[optB88-vdW//rev-vdW-DF2] the reaction CCHC(C)O* + O* → CCC(C)O* + OH* on Mo(110) (remark: the same calculation in rev-vdW-DF2 missed its lab check): barrier height from the separately adsorbed reactants = 2.19 eV
[transition-state theory on HSE06-D3(BJ)//r²SCAN+rVV10] non-crystalline InGaZnO4 with 6.9 surface OH groups per square nanometer, reaction O-H* + Ru(EtCp)2 → O-Ru(EtCp)* + EtCpH (Ru(EtCp)2 = bis(ethylcyclopentadienyl)ruthenium) at a full inhibitor layer of butanethiol (bound by BuSH + OH* → C4H9S* + H2O; 5.2 per nm²), surface cell area 1.16 nm², p = 10 Pa (remark: not checked against measurements; from a constrained structure, not a true saddle; one patch of a glass that a learned potential made; the slab has a lower form; with estimated vibrations): log10 of the rate constant from the adsorbed state in s⁻¹ at 250 °C = -51.6